First-principles data

Formula; System; Theory; Remark; Lowest-formation-energy charge state with the Fermi level at the valence band edge of 4H-SiC [e]; Equilibrium defect charge with EF aligned to the bottom of the conduction band of 4H-SiC [e]
Si vacancy near the SiO2/4H-SiC(1-100) interface; site coordinated to 4 C in the 4H-SiC layer, at a distance of 1.9 Å from interface 1; TASK; "one site in one model; shallow levels aren't counted; the defect moves or rebonds away from this site; its rebonding leaves an atom further out short of a bond; a broken-symmetry spin state"; 2; -3